Calculated properties

When Zr2SbAs (P63/mmc) is calculated with r²SCAN, the reflectance at 450 nm is 47 %, the reflectance at 550 nm is 47 %, the reflectance at 633 nm is 47 % and the reflectance at 650 nm is 47 %.
We ran r²SCAN on TiPdAg (I4mm) and found that its reflectance at 450 nm is 45 %, its reflectance at 550 nm is 45 %, its reflectance at 633 nm is 48 % and its reflectance at 650 nm is 47 %.
When InTaSe2 (P-6m2) is calculated with r²SCAN, the reflectance at 450 nm is 33 %, the reflectance at 550 nm is 36 %, the reflectance at 633 nm is 42 % and the reflectance at 650 nm is 43 %.
We ran r²SCAN on Co3Ge (Cmcm) and found that its reflectance at 450 nm is 53 %, its reflectance at 550 nm is 58 %, its reflectance at 633 nm is 53 % and its reflectance at 650 nm is 53 %.